[AM05] AgInTe2 (P-4m2), neutral Te vacancy, 32-atom cell, from the pure elements (remark: doubtful: it includes the strain energy of another functional's geometry): defect formation energy = 1.94 eV
[PET-OMat-S (machine-learned potential)] tetragonal intermetallic MgY2Cu2 (P4/mbm, no. 127), neutral Y_i center, pure-element reservoirs, 30-atom supercell: defect formation energy = 1.91 eV
[MACE-MPA-0 (machine-learned potential)] monoclinic beryllium cadmium mercury telluride (BeCdHgTe3) (Cm, no. 8), neutral v_Hg center, pure-element reservoirs, 36-atom supercell: defect formation energy = 0.65 eV
[MS0] trigonal ZrPt2S2Te4 (P3m1, no. 156), neutral v_S center (site 2 of 2), pure-element reservoirs, 36-atom supercell (remark: doubtful: it includes the strain energy of another functional's geometry): defect formation energy = 1.35 eV
[r²SCAN] orthorhombic intermetallic Sc2IrPt (Cmmm, no. 65), neutral H_i center, pure-element reservoirs, 32-atom supercell: defect formation energy = -0.02 eV
[PBEsol] Sr2Pd3Ge (R-3m), neutral Ge-on-Pd antisite, 24-atom cell, from the pure elements: defect formation energy = 0.52 eV
[PBEsol] Mg14AlSn (Amm2), neutral Al-on-Mg antisite (site 2 of 7), 32-atom cell, from the pure elements (remark: doubtful: the k-mesh, or the interpolation on it, may be too coarse): defect formation energy = 0.17 eV
[r²SCAN] VSnS4 (P21/c), neutral S vacancy (next to 1 S and 1 V), 24-atom cell, from the pure elements (remark: doubtful): defect formation energy = 0.14 eV
[PBEsol] hexagonal intermetallic SrMgCu2 (P63/mmc, no. 194), neutral C_i center, pure-element reservoirs, 32-atom supercell: defect formation energy = 1.69 eV
[PBEsol] Mg3Hf2TaN6 (C2/m), neutral Mg vacancy (site 1 of 2), 36-atom cell, from the pure elements: defect formation energy = 2.03 eV
[LAK] trigonal Ga4AlBP6 (P3m1, no. 156), neutral v_Ga center (site 4 of 4), pure-element reservoirs, 48-atom supercell (remark: doubtful: it includes the strain energy of another functional's geometry): defect formation energy = 4.69 eV
[optB88-vdW] tetragonal Ti2MnPt2PdAl2 (P-4m2, no. 115), neutral Pt_Pd center, pure-element reservoirs, 32-atom supercell (remark: doubtful: it includes the strain energy of another functional's geometry): defect formation energy = -0.29 eV